First-principles data

* K2NaBiF6 (P4/mmm): PBE+D4 volume 19.6 Å³ per atom
* Ga3AsSb2 (I-4m2), +3% biaxial strain in the (001) plane: LDA volume 26.6 Å³ per atom
* TaNbCN (Pm), +1.5% uniaxial strain along [100]: PBEsol volume 13.3 Å³ per atom
* TiNbSr2O6 (P4/mmm): SevenNet-l3i5 (machine-learned potential) volume 13.0 Å³ per atom